Computed values

DFT-r2SCAN gives Ba<sub>2</sub>SrCaCl<sub>8</sub> [I4/mmm] a volume per atom of 29.8 A^3/atom.
DFT-PBEsol predicts that Ca12Si3O16(OH)4 [P42/n] has a volumetric mass density of 3.15 g/cm³.
r2SCAN+U gives Ba<sub>7</sub>CuFe<sub>8</sub>As<sub>16</sub>O<sub>44</sub> [Pm] a calculated E<sub>g</sub> of 1.30 eV.
DFT-HSE06 gives CdGaPS [R3m] a calculated minimum direct band gap of 2.20 eV and a calculated electronic band gap E<sub>g</sub> with SOC included of 2.17 eV.
r2SCANh predicts that La2Te2S [Cmc21] has a calculated minimum direct band gap of 2.07 eV, a volumetric mass density of 5.57 g/cm³ and an energy relative to the most stable decomposition products of 35 meV per atom.
r2SCAN+rVV10 predicts that sodium metabismuthate [R-3c] (treated as non-magnetic) has a volumetric mass density of 6.47 g/cm³ and a cohesive energy (E<sub>coh</sub>) of 3.73 eV/atom. In experiments on NaBiO3 (R-3), the density is 6.5 g/cm³ (given as relative density).
DFT-r2SCAN predicts that NdAlF<sub>6</sub> [R-3] has a volumetric mass density of 5.44 g/cm³.
r2SCAN+rVV10 gives germanium(II) telluride [Pnma] an exfoliation energy of 24.4 meV/Å² and an E<sub>exf</sub> (no vdW term) of 9.8 meV/Å².
DFT-r2SCAN gives the (211) surface of Zr2Ir [I4/mcm] an E<sub>vac</sub> − E<sub>F</sub> of 3.94 eV.
DFT-r2SCAN predicts that the (201) surface of LaFe4P2 [P42/mnm] has an E<sub>vac</sub> − E<sub>F</sub> of 3.54 eV.
DFT-r2SCAN gives PdCu<sub>3</sub>Zn<sub>2</sub> [C2/m] a ΔH<sub>f</sub> of -0.20 eV/atom.
r2SCAN+rVV10 predicts that yttrium tritelluride [Cmcm] has a volume per atom of 30.1 A^3/atom.
rev-vdW-DF2 predicts that CaZnPbAs<sub>2</sub> [R-3m] has a calculated ΔE (lowest direct gap − fundamental gap, free-standing 1L) of 0.00 eV, a monolayer ionization potential of 3.77 eV, a vacuum potential step across an isolated monolayer of 0.00 eV, a calculated E<sub>g</sub>(monolayer) − E<sub>g</sub>(bulk) of 0.68 eV and an isolated-layer net areal moment density m/A of 0 μB per nm².
DFT-HSE06 gives ordered Sr<sub>0.25</sub>Ca<sub>0.75</sub>Se [Cmmm] a calculated E<sub>g</sub> of 2.97 eV.
DFT-r2SCAN gives Ba<sub>4</sub>Bi<sub>2</sub>Se [I-42d] a ΔH<sub>f</sub> of -1.52 eV/atom.
DFT-r2SCAN predicts that Fe<sub>3</sub>CoSi<sub>4</sub> [R3] has a volumetric mass density of 6.52 g/cm³, an energy relative to the most stable decomposition products of -2 meV per atom, a cohesive energy (E<sub>coh</sub>) of 5.01 eV/atom and a DOS at the Fermi level of 0.40 per eV per atom.